We ran DFT (PBEsol) on In$_{5}$P$_{3}$As$_{2}$ (space group #160) and found that its Hill shear modulus is 29.78 GPa, its Hill-averaged Young's modulus is 76.92 GPa, its second-order elastic constant C$_{11}$ is 107.7 GPa, its second-order elastic constant C$_{12}$ is 41.85 GPa, its second-order elastic constant C$_{13}$ is 34.81 GPa and its second-order elastic constant C$_{33}$ is 115.2 GPa.

When Al$_{2}$In$_{2}$P$_{2}$AsSb (space group #25) is calculated with PET-OMat-S (machine-learned potential), the Hill shear modulus is 31.11 GPa, the Hill-averaged Young's modulus is 79.11 GPa, the maximum zone-centre vibrational frequency of the computational cell is 368.5 cm⁻¹, the alloy formation enthalpy from the Pmm2 parent compounds In$_{4}$P$_{2}$AsSb and Al$_{4}$P$_{2}$AsSb is 13.81 meV/atom, the Poisson's ratio from the Hill-averaged bulk and shear moduli is 0.272 and the calculated Vickers hardness (empirical relation) is 4.697 GPa.